Calculated properties

| formula | system | method | remark | Ga 2p core-level binding energy shift relative to the Ga average in the defect-free film [eV] |
|---|---|---|---|---|
| amorphous InGaZnO4 cooled from the melt at 3 K/ps | Ga atom (neighbours O at 1.81, 1.88 and 1.93 Å; H at 1.53 Å; nearest metal Zn at 2.77 Å; 1.53 Å from the defect) at an O vacancy holding two H (charge 0; as two H on metals; the missing O was bonded to 2 In and 1 Zn; nearest metals In at 2.0 Å, In at 2.1 Å, Zn at 2.2 Å, Ga at 2.9 Å and Zn at 3.3 Å) | HSE06 ΔSCF on r2SCAN geometries | not checked against measurements; a learned potential made the glass | -0.04 |